We ran r2SCAN meta-GGA on Hg3 Ta1 (#187) (remark: without LO-TO splitting) and found that its highest optical phonon frequency at Γ is 152 cm^-1.
When As3 Cs1 Mg2 Pb2 (#47) is calculated with PET-MAD-S 1.6 (machine-learned potential) (remark: without LO-TO splitting), the highest optical phonon frequency at Γ is 259 cm^-1.
We ran DFT (PBEsol) on BaPdAgGa (R3m) (remark: without LO-TO splitting) and found that its highest optical phonon frequency at Γ is 184 cm^-1.
When Cu4 Ni3 Ru1 (#35) is calculated with MACE-MPA-0 (machine-learned potential) (remark: without LO-TO splitting), the highest optical phonon frequency at Γ is 252 cm^-1.
We ran PET-OMat-S (machine-learned potential) on Al4 Cu1 Ru1 (#12) (remark: doubtful: it relaxed to a cell whose proportions differ from the given one's by over 8%; without LO-TO splitting) and found that its highest optical phonon frequency at Γ is 409 cm^-1.
When Co1 Mn2 Ni4 (#44) is calculated with MACE-MPA-0 (machine-learned potential) (remark: without LO-TO splitting), the highest optical phonon frequency at Γ is 235 cm^-1.
We ran rVV10 on CTe2 (Pbcn) (at 1 GPa) (remark: without LO-TO splitting) and found that its highest optical phonon frequency at Γ is 1056 cm^-1.
When Hg2 Mg1 Se5 Zn2 (#20) is calculated with PET-OMat-S (machine-learned potential) (remark: without LO-TO splitting), the highest optical phonon frequency at Γ is 276 cm^-1.